Calculations on O2Pb2SeSr [P21/m, no. 11] with HSE06 yield a calculated direct gap Eg^dir of 2.78 eV, a bandgap calculated with spin–orbit coupling (SOC) of 2.41 eV and a calculated Eg^dir (with SOC) of 2.51 eV.
With HSE06, we obtain for RbK2TaTe4 [I-42m] a calculated direct gap Eg^dir of 1.86 eV, a bandgap calculated with spin–orbit coupling (SOC) of 1.71 eV and a calculated Eg^dir (with SOC) of 1.71 eV.
With HSE06, we obtain for sodium bismuth scandium selenide (Na3BiSc2Se6) [C2/m, no. 12] a calculated direct gap Eg^dir of 3.15 eV, a bandgap calculated with spin–orbit coupling (SOC) of 2.52 eV and a calculated Eg^dir (with SOC) of 2.56 eV.
Calculations on AgPdO(PO4) [P-1] with r2SCAN yield a calculated direct gap Eg^dir of 0.31 eV.